{"compound": "non-crystalline HfO2 with 6.7 surface OH groups per square nanometer", "system": "reaction O-H* + Hf(MeCp)2Me(OMe) → O-Hf(MeCp)2Me* + MeOH (Hf(MeCp)2Me(OMe) = methoxo(methyl)bis(methylcyclopentadienyl)hafnium) at a full inhibitor layer of trimethoxy(propyl)silane (bound by Si(nPr)(OMe)3 + H* → SiC5H13O2* + CH4O; 2.5 per nm²), 1.19 nm² slab cell, gas phase at 10 Pa", "method": "transition-state theory on rev-vdW-DF2//r2SCAN+rVV10", "remark": "not checked against measurements; a structure isn't fully relaxed; from a constrained structure, not a true saddle; one patch of a glass that a learned potential made; the final products' energy is unknown; with estimated vibrations", "log10 of the net rate per site in s⁻¹ at 150 °C, for this reaction in the absence of competing ones": -54.8, "log10 of the net rate per site in s⁻¹ at 250 °C, for this reaction in the absence of competing ones": -45.1, "log10 of the net rate per site in s⁻¹ at 350 °C, for this reaction in the absence of competing ones": -38.5}
{"compound": "amorphous Si3N4 surface with 4.3 NH2 nm⁻² and 4.3 NH nm⁻²", "system": "reaction C5HF6O2* + H2O → Hhfac + OH* at a full inhibitor layer of hexafluoroacetylacetone (enol) (bound by Hhfac + NH2* → C5HO2F6* + NH3; 1.7 per nm²), 1.16 nm² slab cell, gas phase at 10 Pa", "method": "transition-state theory on rev-vdW-DF2//r2SCAN+rVV10", "remark": "r2SCAN+rVV10 missed its lab check on layers' densities and losses; its edge-sharing tetrahedra may be unusually reactive; one patch of a glass that a learned potential made; the slab has a lower form", "log10 of the net rate per site in s⁻¹ at 150 °C, for this reaction in the absence of competing ones": -10.1, "log10 of the net rate per site in s⁻¹ at 250 °C, for this reaction in the absence of competing ones": -8.2, "log10 of the net rate per site in s⁻¹ at 350 °C, for this reaction in the absence of competing ones": -6.9, "log10 of the net rate per site in s⁻¹ at 450 °C, for this reaction in the absence of competing ones": -5.9}
{"compound": "bare a-Al2O3", "system": "reaction MoCl5 → MoCl4* + Cl*, 1.11 nm² slab cell, gas phase at 10 Pa", "method": "transition-state theory on optB88-vdW//r2SCAN+rVV10", "remark": "r2SCAN+rVV10 missed its lab check on sticking probabilities; an upper limit; no saddle was found; one patch of a glass that a learned potential made; the adsorbed molecule has a nearly broken bond", "log10 of the net rate per site in s⁻¹ at 150 °C, for this reaction in the absence of competing ones": 4.2, "log10 of the net rate per site in s⁻¹ at 250 °C, for this reaction in the absence of competing ones": 4.1, "log10 of the net rate per site in s⁻¹ at 350 °C, for this reaction in the absence of competing ones": 4.1, "log10 of the net rate per site in s⁻¹ at 450 °C, for this reaction in the absence of competing ones": 4.1}
{"compound": "dried non-crystalline SiO2 featuring exposed, strained Si sites and free OH groups at an areal density of 1.4 nm⁻²", "system": "reaction Ge2H6 → Ge2H5* + H* (with the H going to the surface's O, opening one of the surface's Si-O bonds), 1.45 nm² slab cell, gas phase at 10 Pa", "method": "transition-state theory on optB88-vdW//r2SCAN+rVV10", "remark": "r2SCAN+rVV10 missed its lab check on sticking probabilities; one patch of a glass that a learned potential made; the slab has a lower form", "log10 of the net rate per site in s⁻¹ at 150 °C, for this reaction in the absence of competing ones": -7.9, "log10 of the net rate per site in s⁻¹ at 250 °C, for this reaction in the absence of competing ones": -6.2, "log10 of the net rate per site in s⁻¹ at 350 °C, for this reaction in the absence of competing ones": -5.1, "log10 of the net rate per site in s⁻¹ at 450 °C, for this reaction in the absence of competing ones": -4.4}
{"compound": "Ru(0001) (clean surface)", "system": "reaction [C5H7O2]* + CoCp(CO)2 → [C5H7O2]Co(C5H5)(CO)* + CO (CoCp(CO)2 = dicarbonyl(cyclopentadienyl)cobalt) at a full inhibitor layer of acetylacetone (enol) (bound by Hacac → C5H7O2* + ½ H2; 2.5 per nm²), 1.57 nm² slab cell, gas phase at 10 Pa", "method": "transition-state theory on rev-vdW-DF2//r2SCAN+rVV10", "remark": "not checked against measurements; no saddle was found; the products lie above the transition state; with estimated vibrations", "log10 of the net rate per site in s⁻¹ at 150 °C, for this reaction in the absence of competing ones": -20.5, "log10 of the net rate per site in s⁻¹ at 250 °C, for this reaction in the absence of competing ones": -16.8, "log10 of the net rate per site in s⁻¹ at 350 °C, for this reaction in the absence of competing ones": -14.3}
{"compound": "Mo(110) (clean surface)", "system": "reaction MoO2Cl2 → MoO2Cl2* (between the inhibitors) at a full inhibitor layer of trimethoxy(propyl)silane (bound by Si(nPr)(OMe)3 → SiC5H13O2* + CH2O* + ½ H2; 2.0 per nm²), 1.54 nm² slab cell, gas phase at 10 Pa", "method": "transition-state theory on optB88-vdW//r2SCAN+rVV10", "remark": "not checked against measurements; from a constrained structure, not a true saddle; the adsorbed precursor is ionized, so this holds only at about one per cell; the top may be a constrained point on the way into the layer; with estimated vibrations", "log10 of the net rate per site in s⁻¹ at 250 °C, for this reaction in the absence of competing ones": 4.2, "log10 of the net rate per site in s⁻¹ at 400 °C, for this reaction in the absence of competing ones": 4.2, "log10 of the net rate per site in s⁻¹ at 550 °C, for this reaction in the absence of competing ones": 4.1}
{"compound": "TiN(100) (clean surface)", "system": "reaction MoCp2H2 → MoH2(C5H5)* + C5H5* (MoCp2H2 = bis(cyclopentadienyl)dihydridomolybdenum) at a full inhibitor layer of butanethiol (bound by BuSH → C4H9S* + ½ H2; 5.6 per nm²), 1.78 nm² slab cell, gas phase at 10 Pa", "method": "transition-state theory on rev-vdW-DF2//r2SCAN+rVV10", "remark": "not checked against measurements; from a constrained structure, not a true saddle; the final products' energy is unknown; the inhibitors move aside, over an unknown barrier; the reference layer relaxed to a lower form; with estimated vibrations", "log10 of the net rate per site in s⁻¹ at 150 °C, for this reaction in the absence of competing ones": -92.7, "log10 of the net rate per site in s⁻¹ at 250 °C, for this reaction in the absence of competing ones": -75.2, "log10 of the net rate per site in s⁻¹ at 350 °C, for this reaction in the absence of competing ones": -63.2}
{"compound": "W(110) (clean surface)", "system": "reaction Ru(EtCp)2 → C14H17Ru* + H* (by C-H scission; Ru(EtCp)2 = bis(ethylcyclopentadienyl)ruthenium) at a full inhibitor layer of acetic acid (bound by AcOH → C2H3O2* + ½ H2; 7.4 per nm²), 1.48 nm² slab cell, gas phase at 10 Pa", "method": "transition-state theory on optB88-vdW//r2SCAN+rVV10", "remark": "not checked against measurements; from a constrained structure, not a true saddle; the final products' energy is unknown; the inhibitors move aside, over an unknown barrier; with estimated vibrations", "log10 of the net rate per site in s⁻¹ at 150 °C, for this reaction in the absence of competing ones": -36.1, "log10 of the net rate per site in s⁻¹ at 250 °C, for this reaction in the absence of competing ones": -29.6, "log10 of the net rate per site in s⁻¹ at 350 °C, for this reaction in the absence of competing ones": -25.1}
{"compound": "Cu(111) (clean surface)", "system": "reaction C5HF6O2* + H2O → Hhfac + OH* at a full inhibitor layer of hexafluoroacetylacetone (enol) (bound by Hhfac → C5HO2F6* + ½ H2; 2.7 per nm²), 1.48 nm² slab cell, gas phase at 10 Pa", "method": "transition-state theory on r2SCAN+rVV10", "remark": "this method missed its lab check on layers' densities and losses; includes a rearrangement of the surface", "log10 of the net rate per site in s⁻¹ at 150 °C, for this reaction in the absence of competing ones": -3.0, "log10 of the net rate per site in s⁻¹ at 250 °C, for this reaction in the absence of competing ones": -1.6, "log10 of the net rate per site in s⁻¹ at 350 °C, for this reaction in the absence of competing ones": -1.2, "log10 of the net rate per site in s⁻¹ at 450 °C, for this reaction in the absence of competing ones": -1.1}
{"compound": "non-crystalline TiO2 with 4.1 surface OH groups per square nanometer", "system": "reaction [C4H9S]* + MoCl5 → Cl* + [C4H9S]MoCl4 at a full inhibitor layer of butanethiol (bound by BuSH + OH* → C4H9S* + H2O; 2.7 per nm²), 1.46 nm² slab cell, gas phase at 10 Pa", "method": "transition-state theory on optB88-vdW//r2SCAN+rVV10", "remark": "not checked against measurements; from a constrained structure, not a true saddle; one patch of a glass that a learned potential made; the adsorbed product is only the whole precursor, with a bridging ligand; the products lie above the transition state; the separated products may be too high; with estimated vibrations", "log10 of the net rate per site in s⁻¹ at 250 °C, for this reaction in the absence of competing ones": 4.1, "log10 of the net rate per site in s⁻¹ at 400 °C, for this reaction in the absence of competing ones": 4.1, "log10 of the net rate per site in s⁻¹ at 550 °C, for this reaction in the absence of competing ones": 4.0}